Computed values

| formula | case | theory | remark | harmonic frequency [cm-1] |
|---|---|---|---|---|
| Si (001) (2×1 phase, H-capped elsewhere) | gain peak (mostly the Ge-H stretch of GeH bonded to Ge and two Si) in the infrared difference spectrum (after less before, reacting groups only, field normal to the surface, 20 cm-1 line width) of the step Cl* + H* → HCl(g) (with one atom from each of two neighbouring top atoms that aren't dimerised (GeH-Cl and GeH-H); each site atom also has an outer H), 2.4 nm² cell | r2SCAN+rVV10 | the product may have lower forms | 2077 |